Simulation summary

Calculations on quartz (silica) (space group P3221) (+2.25% [0001] uniaxial strain, lateral dimensions fixed) with HSE06@PBE yield a calculated band gap of 7.61 eV. Experimentally, unstrained SiO2 (quartz, P3121) has a band gap of 9.0 eV (approximate).
With RPBE, we obtain for a 2D sheet of InSbSe3 a density of states within about 0.2 eV of the Fermi level of 0.239 states/eV per atom.
With DFT (r2SCAN), we obtain for ordered NiSi0.25Ge0.75 (space group Pm) a shortest distance from Si to its first shell of neighbours of 2.259 Å and a longest distance from Si to its first shell of neighbours of 2.425 Å.
Calculations on ordered MgTe0.25Se0.75 (space group P-43m) with DFT (PBEsol) (remark: without LO-TO splitting) yield a highest zone-center phonon of 312 cm⁻¹.
With DFT (r2SCAN), we obtain for B2 ScAg (space group Pm-3m) a density of states within about 0.2 eV of the Fermi level of 0.712 states/eV per atom, a mean Fermi velocity of 5.255 10⁵ m/s, a shear modulus (Hill average) of 33.40 GPa, a Young's modulus (Hill average) of 89.10 GPa, an elastic constant C11 of 115.6 GPa and an elastic constant C12 of 76.33 GPa.
With DFT (PBEsol), we obtain for Cd3Mn2Te5 (space group R-3m) (uniaxially strained by +1.5% along [11-20]) (remark: not the ground state) a density of states within about 0.2 eV of the Fermi level of 0.409 states/eV per atom, a spin polarisation near the Fermi level of 11.08 %, a largest spin moment on one atom of 4.092 μB, an energy relative to the unstrained cell of 1.114 meV/atom and a uniaxial stress, positive in tension of 0.956 GPa.
Calculations on AlB2P2Sb (space group P3m1) with B3LYP yield a calculated smallest direct gap of 1.789 eV.
Calculations on MgGeNP (space group P3m1) (uniaxially strained by -1% along [11-20]) with DFT (PBEsol) yield a hole mass (harmonic mean over directions) of 0.315 m_e, an energy relative to the unstrained cell of 0.822 meV/atom and a uniaxial stress, positive in tension of -1.569 GPa.
Calculations on TaW6Mo (space group R-3m) with PET-OMat-S (machine-learned potential) yield an elastic constant C44 of 132.4 GPa, a Poisson's ratio (Hill average) of 0.306, a longitudinal speed of sound in a polycrystal of 5.019 km/s, a transverse speed of sound in a polycrystal of 2.655 km/s and an elastic Debye temperature of 348.3 K.
With DFT (PBE), we obtain for InGaAl2N4 (space group Pm) a lattice constant a of 5.266 Å, a lattice constant b of 3.246 Å, a lattice constant c of 5.684 Å, a density of 5.034 g/cm³, a mean distance to the nearest neighbour of 1.937 Å and a β of the conventional cell of 90.18 °.
With MACE-MPA-0 (machine-learned potential), we obtain for NbTiN2 (space group P4/mmm) (biaxially strained by +2% in the (100) plane) an energy relative to the unstrained cell of 10.19 meV/atom and a mean in-plane stress, positive in tension of 7.681 GPa.
With rigid-ion Morse (force field), we obtain for ordered Mg0.375Zn0.625O (space group P3m1) (uniaxially strained by +3% along [1-100]) an energy relative to the unstrained cell of 3.078 meV/atom and a uniaxial stress, positive in tension of 2.815 GPa.